Computed values

r2SCAN+rVV10 predicts that the reaction Si-O + H2S → Si-SH + H-O of one molecule with one Si-O bond in Si₃₀C₁₀O₅₅H₃₀ supercell representing OSG (SiCOH) with 1 terminal methyl per 3 Si (lowest found in a search over such bonds) (remark: this method missed its lab check on reaction energies; the glass is a bond-switching model) has an energy of the product minus that of the free molecule plus the empty glass of -0.02 eV.
ωB97X-D3(BJ) predicts that the protonolysis reaction SiHCl(CH₃)₂(g) + H₂(g) → SiH₂ClCH₃(g) + CH₄(g) has a r(Si–H) for the bond formed in the first product of 1.48 angstrom, a Mayer bond order between the newly bonded Si and H atoms in the first product of 0.95, a Hirshfeld atomic charge of silicon in product 1 of 0.35 e, a H-C bond length in the second product (bond formed by the reaction) of 1.10 angstrom and a H–C Mayer bond order in the second product (new bond) of 1.00.
r2SCAN predicts that substitutional Cu on the Al sublattice at the NiAl(110)/N-terminated wurtzite AlN(000-1) coincidence interface (substituting on the most compressed Al site, one solute atom per 0.93 nm², matched at 8:11 surface cells, rotated by 12.4°, AlN strained by 3.7% and -2.7%) (remark: not checked against measurements; an idealized interface, with no sites tried inside the AlN) has an energy of the segregated solute minus that of the solute on a substitutional site in bulk NiAl of 0.08 eV.
DD-PBE0 on HSE06 geometries predicts that Mg_Si–Fᵢ in 4H-carborundum in P6₃mc, no. 186 (4H polytype, charge +1, spin 1, on the quasi-cubic site of Si, about Cs symmetry, nucleus: Si with 4 C at 1.85 to 1.95 Å and 1 Mg at 2.58 Å, 1.87 Å from the atom with the most spin, mean of 2 alike) (remark: the isotropic part lacks core polarization) has a ²⁹Si isotropic hyperfine coupling constant of 12.2 MHz and a ²⁹Si anisotropic HFCC A_aniso (A∥ = A_iso + 2A_aniso) of -0.54 MHz.
LDA gives cubic rocksalt (B1) AlN with lithium and silicon substituting 8.33% and 16.7% of the cations, respectively (stress-free, one quasi-random Al36Si8Li4N48 cell) (remark: the same calculation in r2SCAN+rVV10 missed its lab check) an energy difference from the wurtzite phase, E − E_wurtzite of 229.5 meV per formula unit.
RPBE gives Al/RuO₂(110) (single adatom, bare surface) (remark: the same calculation in r2SCAN+rVV10 missed its lab check on metal adatoms; the slab's magnetism may be an artefact) an Ead, free-atom reference (negative for exothermic adsorption) of -3.920 eV.
r2SCAN-D4//ωB97X-D3(BJ) predicts that the gas-phase dissociation PtHMe(cod) → PtH(cod) + CH3 (cod: 1,5-cyclooctadiene) (remark: not checked against measurements) has a bond dissociation energy (BDE) at 0 K of 2.90 eV.
rev-vdW-DF2 gives the decomposition of surface-bound CF₄ to surface-bound CF₃ and fluorine adatom on Pt(111) (remark: this method missed its lab check; the program warned about an electronic state) a transition-state energy relative to the adsorbed reactant of 2.53 eV and a transition-state level on the energy profile, with the gas-phase reactant as zero of 2.37 eV.
RPBE on rescaled rev-vdW-DF2 geometries gives the Sc_Cu defect 2.5 Å below the Cu(110) surface (remark: the same calculation in rev-vdW-DF2 missed its lab check on pure metals) an E_f(Sc_Cu) with respect to solid Sc and Cu of -0.41 eV and a segregation energy E_seg with respect to the same type of site at a depth of 3.7 Å (negative if this site is favoured) of -0.28 eV.
r2SCAN+rVV10 predicts that the band of the antisymmetric C-H stretch of CH3 bonded to C (3 modes per cell) at the reacting site after the step O-H* + GaEt3 → O-GaEt2* + C2H6 on hydroxylated monoclinic HfO2(-111), with 2.3 terminal OH and 2.3 bridging OH per nm² (1.3 nm² cell) (remark: such values missed their lab check in r2SCAN+rVV10; the product may have lower forms) has a harmonic frequency ω of the band's lowest-frequency mode of 3055 cm^-1 and a harmonic wavenumber of the highest mode in the band of 3077 cm^-1.
ωB97M-V//r2SCAN+rVV10 gives the reaction AsH3(g) → AsH2* + H* (dissociative adsorption; AsH2 goes to the Al atom and H to the Sb atom) at two bonded surface atoms (bare Al and bare Sb) on clean AlSb (110) facet (1.61 nm² cell) (remark: not checked against measurements) an adsorption energy before reaction, E(adsorbed) − E(separated) of -0.82 eV, a reaction energy relative to the separated reactants of -0.37 eV and a reaction energy ΔE, separated reactants → product, at the most favorable site found of -0.81 eV.
PBEsol gives grain-boundary diffusion of Co along the (10-12)[1-210] symmetric tilt boundary of hcp Ru (remark: the same calculation in r2SCAN missed its lab check) an energy change on segregation from the lowest-energy site in bulk Ru (negative if energetically favourable) of -0.55 eV.
r2SCAN predicts that Agᵢ in InAlP₂ in P-4m2, no. 115 has a d_min(Ag–P), q = -1 of 2.33 angstrom.
TASK gives V_O–H complex near the a-La₂O₃/a-SiO₂ interface (6.0 Å into the amorphous SiO2 from interface 1) (remark: one site in one model; the passivant doesn't stay bonded at the defect; includes a wider rearrangement of the stack; its depth differs with its charge; the same calculation in HSE06 missed its lab check) a Fermi level above the amorphous La₂O₃ VBM at which charge states +3 and +1 have equal formation energy of 0.17 eV.
ωB97M-V/SMD//B3LYP-D4 predicts that the wet-chemical oxidation of the Si-Ge bond in SiGe (SiH₂(OH)-GeH₃ cluster) by F⁻-containing aqueous H₂O₂ (3 further explicit waters, etchant at 1 mol/L, its parts already together, multistep oxidation) (remark: this method missed its lab check) has an electronic energy of the post-reaction complex with respect to the separated reactants of -507.9 kJ/mol.
r2SCAN predicts that Y_Ir in iridium monosilicide (IrSi) in Pnma, no. 62 (rich limits set by the pure elements or spontaneous vacancies, ignoring other compounds) (remark: not checked against measurements) has a solution energy of Y under Ir-rich conditions, relative to bulk Y of 1.11 eV and a solution energy of Y under Si-rich conditions, relative to bulk Y of -0.35 eV.
PBEsol on rescaled r2SCAN geometries predicts that an extra B atom in amorphous Al60Ti40 (mean over cells, without zero-point energy) (remark: not checked against measurements; a site's energy may be too low, if the glass itself settled; a most stable site has a host atom moved to another place, and a lower one may have been missed; a learned potential made the glass) has a dissolution energy at the most stable site, per atom, with α-rhombohedral B as reference of -0.95 eV and a diffusion barrier of 2.10 eV.
DD-r2SCAN + one-dimensional multiphonon theory with HSE06 coupling gives Ti-site vanadium in anatase titanium(IV) oxide in I4₁/amd, no. 141 (net spin 1 μB at charge 0 and 2 μB at charge -1) (remark: the host also self-traps holes; from an extrapolated curve; other routes probably dominate; depends on where the coupling is taken; such values missed their lab check badly, and real capture can be far faster) a direct nonradiative multiphonon hole capture cross section at T = 300 K, initial charge state -1 of 1.7e-23 cm².
HSE06 on r2SCAN geometries predicts that a Zn atom (bonded to 4 O at 1.98 to 2.02 Å) in a-GaZnO (Ga:Zn = 5:1) (defect-free, quenched sample 8) (remark: such values missed their lab check; a learned potential made the glass) has a ⁶⁷Zn C_Q of 17.3 MHz.
r2SCAN predicts that an O atom (bonded to 2 In and 2 Zn at 1.89 to 2.26 Å) in amorphous In-Ga-Zn-O (In:Ga:Zn = 2:1:3) (defect-free, quenched sample 3) (remark: such values missed their lab check; a learned potential made the glass) has a ¹⁷O NMR quadrupolar coupling parameter C_Q of 1.07 MHz and an asymmetry parameter of the nuclear quadrupole interaction of 0.76.
r2SCAN predicts that Li_Ga–Zn_Ga in monoclinic gallia (in its lowest form at each charge) (remark: the supercell may bias an open shell's anisotropy; not checked against measurements) has a formation energy sensitivity to equibiaxial tensile strain in the (001) plane for the defect with charge 0, ∂E_form/∂ε of -230 meV/% and a strain derivative of the defect formation energy under uniaxial tension along [100], charge state 0 of -150 meV/%.
LAK on r2SCAN geometries gives an O atom (bonded to 3 Ga; 1.87 Å from the defect) at interstitial H (charge -1; as a hydroxyl; nearest metals Ga at 2.5 Å, Ga at 2.5 Å, Ga at 2.6 Å, Ga at 2.6 Å and Ga at 3.0 Å) in a-InGaO (In:Ga = 1:5) (remark: such values missed their lab check; a learned potential made the glass; metals trap two of the electrons, and in HSE06 such forms are almost never as stable as charge +1) a ¹⁷O NMR quadrupolar coupling parameter C_Q of 3.34 MHz.
r2SCAN gives Ta-for-Ru substitution at the CSL interface of RuAl(110) and TiN(111) (Ti-terminated) (substituting for Ru 3.3 Å from the interface plane, one solute atom per 1.64 nm², matched at 13:21 surface cells, rotated by 11.3°, TiN strained by 1.7% and -1.2%) (remark: not checked against measurements; an idealized interface, with no sites tried inside the TiN) an energy of the segregated solute minus that of the solute on a substitutional site in bulk RuAl of 0.21 eV.
r2SCAN gives a single interstitial Ir atom in a-Sc₂O₃ (charge +1, mean over cells' lowest sites) (remark: a learned potential made the glass) a q_Bader(Ir) of 0.41 e and a total magnetization of 0.0 μB.